Compound	System	Method	Remark	Average bond length of 3-fold coordinated surface O [Å]	Average Bader charge on surface O atoms bonded to 3 cations [e]
isolated slab of 12 cation layers cleaved from bulk α-Al$_2$O$_3$ (corundum, R$\bar{3}$c) along the (0001) plane	clean slab, indexed to a 4.8 × 4.8 × 13.0 Å bulk cell	r²SCAN+rVV10	not checked against measurements	1.79	-1.65